DFT results

Crystal, Space group, System, Functional, Remark, Result
sphalerite-type AlN with B occupying 16.7% of the cation sublattice, -, "zero stress, one Al40B8N48 special quasirandom structure (SQS)", r2SCAN+rVV10, not checked against measurements, lattice parameter a 4.246 Å
AlI* + H* -> Al* + HI* on CoAl(110) (Al/Co termination), -, -, r2SCAN+rVV10//rev-vdW-DF2, "the same calculation in rev-vdW-DF2 missed its lab check; no saddle, and the path may rise further; the slab's lower magnetic state isn't used; the top lies below the separated reactants or products", energy barrier of the proposed pathway from the isolated adsorbed reactants 2.00 eV
"bare Si(100), with buckled dimers (p(2×2))", -, "Cl atom (in Cl3Hf; bonded to Hf; one of 3 alike) of the adsorbed product of the step HfCl4 → HfCl3* + Cl*, coverage 0.85 per nm²", HSE06 ΔSCF on r2SCAN+rVV10 geometries, not checked against measurements; the product may have lower forms, ΔBE(Cl 2p3/2) vs. Cl bonded to Hf in HfCl4(g) -2.62 eV
rock salt GaN with Zn on 25% of the cation sites and Nb on 12.5% of the cation sites, -, "stress-free, one quasi-random Ga30Zn12Nb6N48 cell", HSE06 on r2SCAN+rVV10 geometries, the same calculation in r2SCAN+rVV10 missed its lab check, energy relative to the wurtzite phase 636.8 meV per formula unit
gaseous Rh(OMe), -, name: methoxorhodium, ωB97M-V without VV10//ωB97X-D3(BJ), not checked against measurements, static isotropic electronic polarizability α_iso 7.76 Å³
SiN* → N* + Si* on Mo(321), -, -, harmonic transition-state theory on optB88-vdW//rev-vdW-DF2, "the same calculation in rev-vdW-DF2 missed its lab check on barriers; the barrier may be too low, as DFT didn't follow the whole path", "log10(kf/s⁻¹) at 200 °C 8.6; log10(kf/s⁻¹) at 300 °C 9.4; log10(kf/s⁻¹) at 400 °C 9.9; log10 of the reverse rate constant in s⁻¹ at 300 °C, per site at unit coverages 5.5"
amorphous Al2O3 surface with 7.2 OH groups per nm², -, "band of the antisymmetric Si-C stretch of CH3 bonded to Si (mixed with the rock of CH3 bonded to Si; 2 modes per cell) at the reacting site after the step O-H* + SiMe3(NMe2) → O-SiMe3* + HNMe2, simulation cell of 1.1 nm²", rev-vdW-DF2, "one small patch, and a learned potential made the glass; the product may have lower forms", ⟨d⟩ of the stretching bonds 1.883 Å
monoclinic hafnium oxide, P2_1/c, "substitutional vanadium on the Hf site, μ_tot(q = -1) = 2 μB, μ_tot(q = -2) = 3 μB", DD-r2SCAN + one-dimensional multiphonon theory with HSE06 coupling, "other routes probably dominate; such values missed their lab check badly, and real capture can be far faster", electron capture cross section by direct multiphonon emission at 300 K for the defect in charge state -1 5.5e-19 cm²